| formula | symmetry | case | method | remark | result |
|---|---|---|---|---|---|
| tetragonal MgLaSn | No. 139 | (100) surface plane, d_slab = 6.8 Å | PET-OMat-S (machine-learned potential) | - | surface energy σ 0.92 J m⁻² |
| K5CuSb2 | R-3m | (10-10) surface, 8.5 Å film | BLYP | - | WF 1.24 eV |
| orthorhombic Cs2Te3 | No. 71 | (100) surface plane, d_slab = 6.6 Å | TASK | - | WF 3.52 eV |
| tetragonal MgAgZn2Se4 | No. 121 | neutral Ar at an interstitial site (Ar_i), 32-atom supercell, referenced to the pure elements | PET-OMat-S (machine-learned potential) | doubtful: the cells may differ in a second way, such as a distortion that only some of them made, so their differences needn't come from the stated change | E_f 1.44 eV |